Simulation summary

Crystal  Symmetry  System  Method  Remark  Result
tetragonal mercury zinc telluride (HgZnTe2)  I-42d  (102) surface, Te termination above Hg2Zn2Te2, from the bulk band edges  r2SCAN+rVV10  -  CBM depth below vacuum 4.62 eV
Te3SeO8  P-1  N on O's site, site 2i at 0.24 0.97 0.43, in the growth that favours it most  r2SCAN+rVV10 with HSE06 band edges  -  defect formation energy at mid-gap 2.84 eV
monoclinic ThIBr3  C2/m  -  r2SCAN+rVV10  -  E_hull 41 meV per atom; E_coh per atom 4.24 eV atom⁻¹; theoretical density 5.17 g cm⁻³; DFT+SOC formation energy -1.786 eV atom⁻¹
tetragonal lanthanum palladium oxide (La2Pd2O5)  P4_2/m  F_O, on the 2e position, fractional coordinates 0, 0, 0.25  r2SCAN with HSE06 band edges  further charges may be stable  unpaired electron count at charge +1 0.00; unpaired electron count at charge 0 1